formula & case & functional & remark & highest Γ-point phonon frequency [cm^-1] \\
\hline
chalcopyrite LiInTe$_2$ & ε$_{biax}$ = +2.4% in the (110) plane, all other strains zero & DFT-PBEsol & without LO-TO splitting & 298 \\